Calculated properties

r2SCAN gives the Cu3Al (001) surface (Pmmn) a work function of 4.8 eV.

r2SCAN predicts that the Ta2Ni3 (105) surface (I4/mmm) has a work function of 4.5 eV.

r2SCAN predicts that the Mg2PtCu3 (02-21) surface (R-3m) has a work function of 4.1 eV.

r2SCAN predicts that the MgPd8H6 (2-10) surface (P-1) has a work function of 5.1 eV.

r2SCAN+rVV10 gives the YIrSi (101) surface (Pnma) a work function of 3.0 eV.

r2SCAN predicts that the Ag3Al (001) surface (Pmmn) has a work function of 4.4 eV.

r2SCAN gives the Sc3Rh4Zn (10-11) surface (R-3m) a work function of 3.8 eV.

r2SCAN predicts that the Ti3NbAl2 (02-21) surface (P-3m1) has a work function of 3.7 eV.

r2SCAN predicts that the (111) surface of IrCdIn (Pmmm) has a work function of 4.5 eV.

r2SCAN gives the (111) surface of Fe3Pt4Ga (Pmmm) a work function of 4.7 eV.

r2SCAN gives the Fe8Co2Ga (50-1) surface (C2/m) a work function of 3.9 eV.

r2SCAN predicts that the Y5Ge3 (0001) surface (P63/mcm) has a work function of 2.3 eV.

r2SCAN predicts that the HfMoN2 (012) surface (Pnma) has a work function of 3.2 eV.

r2SCAN predicts that the YPd (150) surface (Cmcm) has a work function of 3.1 eV.

r2SCAN predicts that the Mn2Ru3Al6 (001) surface (I4/mmm) has a work function of 4.0 eV.

r2SCAN+rVV10 gives the Y3CuGe2 (013) surface (Pnma) a work function of 3.6 eV.

r2SCAN predicts that the Fe3Ni6Zn (201) surface (P21/m) has a work function of 4.3 eV.

r2SCAN gives the Sc3CuSi2 (101) surface (Pnma) a work function of 2.9 eV.

r2SCAN gives the HfOsSb (110) surface (F-43m) a work function of 4.0 eV.

r2SCAN predicts that the CsCl-type LuRh (211) surface has a work function of 3.3 eV.

r2SCAN predicts that the (001) surface of Y2Co2Cu (Immm) has a work function of 2.6 eV.

r2SCAN+rVV10 predicts that the ScGe2 (021) surface (Cmcm) has a work function of 4.8 eV.

r2SCAN predicts that the Zr2IrZn (100) surface (P21/m) has a work function of 4.2 eV.

r2SCAN predicts that the (102) surface of Sc2PdAl (P4/mmm) has a work function of 3.8 eV.

r2SCAN+rVV10 predicts that the (210) surface of Ba3Sn2 (P4/mbm) has a work function of 2.3 eV.

r2SCAN gives the Ti4C3 (001) surface (C2/m) a work function of 3.0 eV.

r2SCAN predicts that the ordered VW0.5Mo0.5 (211) surface (Fm-3m) has a work function of 4.1 eV.

PBEsol gives the InHf6N3 (30-1) surface (P21/m) a work function of 4.0 eV.

r2SCAN predicts that the D019 WIr3 (20-21) surface has a work function of 5.2 eV.

r2SCAN gives the (001) surface of MnPd4 (I4/m) a work function of 4.7 eV.

r2SCAN gives the Pt5SnP (113) surface (P4/mmm) a work function of 5.2 eV.

r2SCAN gives the A15 Cr3Si (210) surface a work function of 4.5 eV. As measured, Cr3Si (phase not stated) has a work function of 3.23 eV (1400 K, thermionic emission).